Calculated properties

## orthorhombic Nb<sub>2</sub>TaCN<sub>2</sub> [Immm], (010) slab, d<sub>slab</sub> = 6.6 Å
r2SCAN+rVV10 results
remark: doubtful: it includes the strain energy of another functional's geometry
surface energy: 1.77 J/m2

## L12 NiPt<sub>3</sub> [Pm-3m], (111) slab, d<sub>slab</sub> = 6.7 Å
PBE results
remark: not the ground state
surface energy: 1.63 J/m2

## ZrTiGe2 [R-3m], (11-20) surface, 3.8 Å film
revPBE results
remark: doubtful: it includes the strain energy of another functional's geometry
surface energy: 1.55 J/m2

## chalcopyrite copper aluminum ditelluride, (110) slab, d<sub>slab</sub> = 4.3 Å
PBE results
surface energy: 0.27 J/m2

## hexagonal SnMn<sub>3</sub> [P6<sub>3</sub>/mmc], (0001) slab, d<sub>slab</sub> = 8.5 Å
r2SCAN results
remark: doubtful: it includes the strain energy of another functional's geometry
surface energy: 0.93 J/m2

## orthorhombic NiCoIrSi<sub>6</sub> [Imm2], (100) slab, d<sub>slab</sub> = 7.6 Å
CHGNet 0.3.0 (machine-learned potential) results
surface energy: 0.76 J/m2

## hexagonal W<sub>2</sub>TaN<sub>3</sub> [P-62c], (10-10) slab, d<sub>slab</sub> = 13.0 Å
PBE results
surface energy: 2.09 J/m2

## α-tantalum, (110) slab, d<sub>slab</sub> = 7.0 Å
EAM (force field) results
surface energy: 1.76 J/m2
observed: Ta (bcc, Im-3m): mean surface energy = 2.8 J/m²

## trigonal Ge<sub>5</sub>Si<sub>2</sub>C [P3m1], (11-20) slab, d<sub>slab</sub> = 5.6 Å
PBE results
remark: doubtful: it includes the strain energy of another functional's geometry
surface energy: 0.70 J/m2

## CoAgAl2 [P4/mmm], (110) surface, 4.0 Å film
PBEsol results
surface energy: 1.68 J/m2

## trigonal Al<sub>3</sub>Cu [P-3m1], (10-10) slab, d<sub>slab</sub> = 7.2 Å
PBE+D3(BJ) results
remark: doubtful: it includes the strain energy of another functional's geometry
surface energy: 1.11 J/m2

## corundum-type gallium oxide, (0001) slab, d<sub>slab</sub> = 9.0 Å
CHGNet 0.3.0+D3(BJ) (machine-learned potential) results
surface energy: 0.90 J/m2

## cubic GaMg<sub>2</sub>Li [Fm-3m], (110) slab, d<sub>slab</sub> = 9.2 Å
PBEsol results
remark: doubtful: it includes the strain energy of another functional's geometry
surface energy: 0.68 J/m2

## trigonal BiSnCuAu [P3m1], (11-20) slab, d<sub>slab</sub> = 4.4 Å
r2SCAN results
surface energy: 0.51 J/m2

## orthorhombic Cu<sub>3</sub>AgPt<sub>2</sub> [Amm2], (010) slab, d<sub>slab</sub> = 7.4 Å
PET-OMAD-S (machine-learned potential) results
surface energy: 1.75 J/m2

## monoclinic CuPt [C2/m], (100) slab, d<sub>slab</sub> = 6.6 Å
PBEsol results
surface energy: 2.14 J/m2

## Cr2Tl [I4/mmm], (100) surface, 7.6 Å film
r2SCAN results
remark: doubtful
surface energy: 1.41 J/m2

## orthorhombic NiPtGeSi [Pmn2<sub>1</sub>], (100) slab, d<sub>slab</sub> = 7.0 Å
PBE results
remark: doubtful: it includes the strain energy of another functional's geometry
surface energy: 1.41 J/m2

## Sn2Sb2SeTe4 [Cm], (010) surface, 6.1 Å film
PBEsol results
surface energy: 0.17 J/m2

## orthorhombic Nb<sub>5</sub>TaP<sub>6</sub> [Imm2], (010) slab, d<sub>slab</sub> = 5.0 Å
PBE results
surface energy: 2.65 J/m2

## GeSi4C [Imm2], (010) surface, 5.4 Å film
SevenNet-0 (machine-learned potential) results
surface energy: 0.93 J/m2

## monoclinic ordered Ta<sub>0.5</sub>Nb<sub>0.5</sub>P<sub>2</sub> [Cm], (010) slab, d<sub>slab</sub> = 8.1 Å
PBE results
remark: doubtful: it includes the strain energy of another functional's geometry
surface energy: 1.95 J/m2

## tetragonal MoGeSi [I4mm], (110) slab, d<sub>slab</sub> = 9.2 Å
PET-OMat-S (machine-learned potential) results
surface energy: 1.68 J/m2

## alpha-zirconium, (11-20) slab, d<sub>slab</sub> = 4.8 Å
PBEsol results
surface energy: 1.82 J/m2
observed: Zr (α (hcp), P63/mmc): mean surface energy = 1.9 J/m²

## trigonal Al<sub>3</sub>P<sub>2</sub>As [P3m1], (11-20) slab, d<sub>slab</sub> = 9.8 Å
PBEsol results
surface energy: 0.92 J/m2

## orthorhombic Au<sub>2</sub>K<sub>2</sub>GeSe<sub>4</sub> [Fddd], (010) slab, d<sub>slab</sub> = 14.0 Å
WC results
remark: doubtful: it includes the strain energy of another functional's geometry
surface energy: 0.22 J/m2

## HfTiO4 [P-421m], (100) surface, 9.5 Å film
PBE results
surface energy: 0.83 J/m2

## ZB gallium arsenide, (110) slab, d<sub>slab</sub> = 8.2 Å
PET-OMat-S (machine-learned potential) results
surface energy: 0.55 J/m2
observed: surface energy = 0.76 J/m² ((110) face, fracture surface energy)

## orthorhombic WTa [Cmme], (110) slab, d<sub>slab</sub> = 5.2 Å
PET-OMAD-S (machine-learned potential) results
surface energy: 3.29 J/m2

## monoclinic BaSeO<sub>3</sub> (barium selenite) [P2<sub>1</sub>/m], (100) slab, d<sub>slab</sub> = 8.9 Å
MACE-MPA-0 (machine-learned potential) results
surface energy: 0.53 J/m2

## orthorhombic Ge<sub>2</sub>N<sub>2</sub>O [Cmc2<sub>1</sub>], (010) slab, d<sub>slab</sub> = 8.8 Å
WC results
remark: doubtful: it includes the strain energy of another functional's geometry
surface energy: 1.57 J/m2

## C16 FeZr<sub>2</sub>, (101) slab, d<sub>slab</sub> = 8.3 Å
BLYP results
remark: doubtful: it includes the strain energy of another functional's geometry
surface energy: 1.49 J/m2